First-principles data

amorphous Si$_3$N$_4$ film surface with NH$_2$ and NH site densities of 4.3 and 4.3 nm⁻², respectively, MoO2Cl2 adsorbed on a full inhibitor layer of 2,2,6,6-tetramethyl-3,5-heptanedione (enol) (bound by Hthd + NH2* → C11H19O2* + NH3; 1.7 per nm²), less one molecule per cell,, 1.16 nm² cell by transition-state theory on optB88-vdW//r²SCAN+rVV10 (remark: not checked against measurements; one patch of a glass that a learned potential made; the reference layer relaxed to a lower form; the slab has a lower form; with estimated vibrations) => Arrhenius parameter E$_a$ of molecular desorption at 400 °C 1.21 eV, log10 of the rate coefficient for molecular desorption in s⁻¹ at 250 °C 5.7, log10 of the rate coefficient for molecular desorption in s⁻¹ at 400 °C 8.3, log10 of the rate coefficient for molecular desorption in s⁻¹ at 550 °C 10.0
amorphous SiO2 with 4.1 OH per nm², tricarbonyl(1,3-cyclohexadiene)ruthenium adsorbed on a full inhibitor layer of butylphosphonic acid (bound by BuPO3H2 + OH* → PC4H10O3* + H2O; 3.4 per nm²), less one molecule per cell,, 1.45 nm² cell by transition-state theory on rev-vdW-DF2//r²SCAN+rVV10 (remark: not checked against measurements; one patch of a glass that a learned potential made; the slab has a lower form; with estimated vibrations) => Arrhenius parameter E$_a$ of molecular desorption at 250 °C 0.61 eV, log10 of the rate coefficient for molecular desorption in s⁻¹ at 150 °C 10.8, log10 of the rate coefficient for molecular desorption in s⁻¹ at 250 °C 12.2, log10 of the rate coefficient for molecular desorption in s⁻¹ at 350 °C 13.1
bare tungsten(110), pentakis(dimethylamido)tantalum adsorbed on a full inhibitor layer of acetylacetone (enol) (bound by Hacac → C5H7O2* + ½ H2; 2.7 per nm²), less one molecule per cell,, 1.48 nm² cell by transition-state theory on r²SCAN+rVV10 (remark: not checked against measurements; with estimated vibrations) => Arrhenius parameter E$_a$ of molecular desorption at 250 °C 0.99 eV, log10 of the pre-exponential factor for molecular desorption in s⁻¹ at 250 °C 19.6, log10 of the rate coefficient for molecular desorption in s⁻¹ at 150 °C 7.8, log10 of the rate coefficient for molecular desorption in s⁻¹ at 250 °C 10.1, log10 of the rate coefficient for molecular desorption in s⁻¹ at 350 °C 11.6
a-HfO$_2$ with an OH site density of 6.7 sites/nm², HfCl4 adsorbed on a full inhibitor layer of CF3COOH (bound by CF3COOH + OH* → C2O2F3* + H2O; 4.2 per nm²), less one molecule per cell,, 1.19 nm² cell by transition-state theory on optB88-vdW//r²SCAN+rVV10 (remark: not checked against measurements; one patch of a glass that a learned potential made; with estimated vibrations) => Arrhenius parameter E$_a$ of molecular desorption at 250 °C 0.81 eV, log10 of the rate coefficient for molecular desorption in s⁻¹ at 150 °C 8.6, log10 of the rate coefficient for molecular desorption in s⁻¹ at 250 °C 10.4, log10 of the rate coefficient for molecular desorption in s⁻¹ at 350 °C 11.7
bare ruthenium(0001), 1-hexyne adsorbed, 1.01 nm² cell by transition-state theory on r²SCAN+rVV10 => Arrhenius parameter E$_a$ of molecular desorption at 250 °C 3.70 eV, log10 of the pre-exponential factor for molecular desorption in s⁻¹ at 250 °C 19.0, log10 of the rate coefficient for molecular desorption in s⁻¹ at 150 °C -25.0, log10 of the rate coefficient for molecular desorption in s⁻¹ at 250 °C -16.6, log10 of the rate coefficient for molecular desorption in s⁻¹ at 350 °C -10.9, log10 of the rate coefficient for molecular desorption in s⁻¹ at 450 °C -6.8
a-Al$_2$O$_3$ with an OH site density of 7.2 sites/nm², tricarbonyl(cycloheptatriene)molybdenum adsorbed on a full inhibitor layer of acetic acid (bound by AcOH + OH* → C2H3O2* + H2O; 5.4 per nm²), 1.11 nm² cell by transition-state theory on ωB97M-V//r²SCAN+rVV10 (remark: not checked against measurements; one patch of a glass that a learned potential made; the reference layer relaxed to a lower form; the slab has a lower form; with estimated vibrations) => Arrhenius parameter E$_a$ of molecular desorption at 250 °C 0.69 eV, log10 of the rate coefficient for molecular desorption in s⁻¹ at 150 °C 9.7, log10 of the rate coefficient for molecular desorption in s⁻¹ at 250 °C 11.3, log10 of the rate coefficient for molecular desorption in s⁻¹ at 350 °C 12.4